When FeTe₂ [No. 205] is calculated with HSE06, the theoretical electronic band gap is 0.00 eV. When FeTe2 (marcasite, Pnnm) is measured, the band gap is 0.92 eV (polycrystal, thermal gap, from data above 600 K). When Ca₃Ni₅ [No. 194] is calculated with r2SCAN, the cell volume per atom is 16.8 Å3/atom.